Computed values

Compound, Space group, System, Functional, Remark, Result
Si, Fd-3m, "oxygen replacing silicon at the Frank partial dislocation bordering an inserted extra plane, Burgers vector 1/3⟨111⟩, line along ⟨110⟩, fault plane (111), core structure: 5/7 ring, with every atom fourfold, one defect per 15.4 Å of line", dielectric-dependent r²SCAN hybrid on r²SCAN geometries, the same calculation in r2SCAN missed its lab check, "dislocation binding energy of the defect with charge 0, positive if attractive 2.23 eV"
Au, Fm-3m, "substitutional W on the Au site at the 1/2⟨110⟩ edge dislocation, 1/2⟨110⟩(111) slip system, dislocation line along ⟨112⟩, one defect every 10.0 Å along the dislocation", GGA-PBEsol, "the same calculation in r2SCAN missed its lab check in other metals; only the best place tried, as it's hardly bound or is repelled", "defect–dislocation binding energy, positive for attraction -0.02 eV"
BAs, F-43m, "In on B's site at the B core of the 30° Shockley partial, Burgers vector 1/6⟨112⟩, line along ⟨110⟩, glide plane (111), core structure: glide set, with its core atoms paired along the line, one defect per 13.5 Å of line", r2SCAN meta-GGA, this method missed its lab check in Si; the clean dislocation would itself be charged, "dislocation binding energy of the defect with charge 0, positive if attractive 1.13 eV"
SiC, P6_3mc, "B interstitial at the Si-core 30° basal Shockley partial dislocation, 4H polytype, Burgers vector 1/3⟨1-100⟩, line along ⟨11-20⟩, glide plane (0001), core structure: glide set, with its core atoms paired along the line, one defect per 12.3 Å of line", r2SCAN meta-GGA, this method missed its lab check in Si, "segregation energy to the dislocation with EF at VBM + 0.44 eV, sign chosen so that positive means attraction 1.57 eV; segregation energy to the dislocation with EF at VBM + 2.44 eV, sign chosen so that positive means attraction 2.66 eV"